First-principles data

1,4-di-tert-butyl-1,4-diazabutadiene adsorbed on bare Cu(111), associative (non-dissociative) adsorption at 0.67 nm⁻² / r2SCAN+rVV10 / shortest interfacial C-Cu bond, adsorbate C to substrate Cu 2.10 Å / shortest interfacial N-Cu bond, adsorbate N to substrate Cu 2.06 Å / largest adsorption-induced change in C-N bond length 0.140 Å / largest C-C bond length change, adsorbed minus free molecule -0.057 Å / largest adsorption-induced change in C-H bond length 0.012 Å